Calculated properties

When amorphous Zr0.6Ga0.4O1.8 on 4H-SiC is calculated with r2SCAN (remark: a learned potential made the glass), the insulator density is 5.222 g/cm³ and the insulator's optical permittivity is 4.176. When amorphous Mg0.6Al0.4O0.87N0.22 on 4H-SiC is calculated with r2SCAN (remark: a learned potential made the glass), the insulator density is 2.856 g/cm³ and the insulator's optical permittivity is 3.073. We ran r2SCAN on a P0.8Hf0.2O2.4 gate dielectric on GaN (remark: a learned potential made the glass) and found that its insulator density is 2.770 g/cm³ and its insulator's optical permittivity is 2.168. We ran r2SCAN on a Hf0.8Al0.2O1.9 gate dielectric on monolayer MoSe2 (remark: a learned potential made the glass; this method failed its lab check) and found that its insulator density is 7.823 g/cm³ and its insulator's optical permittivity is 3.777. When a Mg0.6Zr0.4O1.4 gate dielectric on 4H-SiC is calculated with r2SCAN (remark: a learned potential made the glass), the insulator density is 4.091 g/cm³ and the insulator's optical permittivity is 3.584. When a Si0.7Tm0.3O1.85 gate dielectric on GaN is calculated with r2SCAN (remark: a learned potential made the glass), the insulator density is 3.991 g/cm³ and the insulator's optical permittivity is 2.495. When amorphous Mg0.7Y0.3O1.15 on 4H-SiC is calculated with r2SCAN (remark: a learned potential made the glass), the insulator density is 3.701 g/cm³ and the insulator's optical permittivity is 3.216. We ran r2SCAN on a ZrO1.22N0.52 gate dielectric on SiGe (remark: a learned potential made the glass; this method failed its lab check) and found that its insulator density is 5.437 g/cm³ and its insulator's optical permittivity is 5.655. We ran r2SCAN on a Si0.9Al0.1O1.95 gate dielectric on InGaAs2 (remark: a learned potential made the glass; this method failed its lab check) and found that its insulator density is 2.259 g/cm³ and its insulator's optical permittivity is 2.162. When an Y0.6Ho0.4O1.5 gate dielectric on 4H-SiC is calculated with r2SCAN (remark: a learned potential made the glass), the insulator density is 6.425 g/cm³ and the insulator's optical permittivity is 3.815. When an Al0.6Mg0.4O1.3 gate dielectric on 4H-SiC is calculated with r2SCAN (remark: a learned potential made the glass), the insulator density is 2.862 g/cm³ and the insulator's optical permittivity is 2.675. When amorphous B2Si2O7 on 4H-SiC is calculated with r2SCAN (remark: a learned potential made the glass), the insulator density is 1.890 g/cm³ and the insulator's optical permittivity is 2.024. We ran r2SCAN on a Lu0.7Hf0.3O1.65 gate dielectric on 4H-SiC (remark: a learned potential made the glass) and found that its insulator density is 9.169 g/cm³ and its insulator's optical permittivity is 3.790. When amorphous Hf0.6P0.4O1.6N0.4 on 4H-SiC is calculated with r2SCAN (remark: a learned potential made the glass), the insulator density is 5.711 g/cm³ and the insulator's optical permittivity is 3.287. When a Si0.8Sc0.2O1.63N0.18 gate dielectric on monolayer WS2 is calculated with r2SCAN (remark: a learned potential made the glass; this method failed its lab check), the insulator density is 2.498 g/cm³ and the insulator's optical permittivity is 2.560. When amorphous Ba2Ta2O7 on GaN is calculated with r2SCAN (remark: a learned potential made the glass), the insulator density is 6.062 g/cm³ and the insulator's optical permittivity is 3.246. When a B2O3 gate dielectric on GaAs is calculated with r2SCAN (remark: a learned potential made the glass; this method failed its lab check), the insulator density is 1.553 g/cm³ and the insulator's optical permittivity is 1.930. When a Ga0.7Hf0.3O1.2N0.3 gate dielectric on GaN is calculated with r2SCAN (remark: a learned potential made the glass), the insulator density is 6.574 g/cm³ and the insulator's optical permittivity is 4.065. We ran r2SCAN on a Ga0.6P0.4O1.9 gate dielectric on GaN (remark: a learned potential made the glass) and found that its insulator density is 3.236 g/cm³ and its insulator's optical permittivity is 2.441. We ran r2SCAN on a Hf0.8Al0.2O1.63N0.18 gate dielectric on 4H-SiC (remark: a learned potential made the glass) and found that its insulator density is 8.053 g/cm³ and its insulator's optical permittivity is 4.076. When a GaNdO3 gate dielectric on 4H-SiC is calculated with r2SCAN (remark: a learned potential made the glass), the insulator density is 6.000 g/cm³ and the insulator's optical permittivity is 3.758. We ran r2SCAN on amorphous Zn0.8Al0.2O1.1 on GaSb (remark: a learned potential made the glass; this method failed its lab check) and found that its insulator density is 4.559 g/cm³ and its insulator's optical permittivity is 3.520. When a Lu0.8Si0.2O1.6 gate dielectric on GaN is calculated with r2SCAN (remark: a learned potential made the glass), the insulator density is 7.930 g/cm³ and the insulator's optical permittivity is 3.351. When a B0.7Sc0.3O0.91N0.39 gate dielectric on GaN is calculated with r2SCAN (remark: a learned potential made the glass), the insulator density is 2.349 g/cm³ and the insulator's optical permittivity is 3.078. We ran r2SCAN on an Y2O3 gate dielectric on monolayer MoSe2 (remark: a learned potential made the glass; this method failed its lab check) and found that its insulator density is 4.997 g/cm³ and its insulator's optical permittivity is 3.810. When a Ta0.9Nb0.1O2.14N0.24 gate dielectric on monolayer WSe2 is calculated with r2SCAN (remark: a learned potential made the glass; this method failed its lab check), the insulator density is 6.712 g/cm³ and the insulator's optical permittivity is 4.396. When amorphous Si0.6Pr0.4O1.8 on SiGe3 is calculated with r2SCAN (remark: a learned potential made the glass; this method failed its lab check), the insulator density is 4.162 g/cm³ and the insulator's optical permittivity is 2.950. When amorphous Y0.8Pr0.2O1.5 on monolayer MoS2 is calculated with r2SCAN (remark: a learned potential made the glass; this method failed its lab check), the insulator density is 5.183 g/cm³ and the insulator's optical permittivity is 3.825. When a La0.8Ga0.2O1.5 gate dielectric on 4H-SiC is calculated with r2SCAN (remark: a learned potential made the glass), the insulator density is 5.896 g/cm³ and the insulator's optical permittivity is 4.000. When a La0.5Mg0.5O0.91N0.23 gate dielectric on GaN is calculated with r2SCAN (remark: a learned potential made the glass), the insulator density is 4.919 g/cm³ and the insulator's optical permittivity is 4.218. We ran r2SCAN on a Hf0.5Mg0.5O1.29N0.14 gate dielectric on GaN (remark: a learned potential made the glass) and found that its insulator density is 6.862 g/cm³ and its insulator's optical permittivity is 3.842. When a HfSiO4 gate dielectric on monolayer WSe2 is calculated with r2SCAN (remark: a learned potential made the glass; this method failed its lab check), the insulator density is 5.170 g/cm³ and the insulator's optical permittivity is 2.932.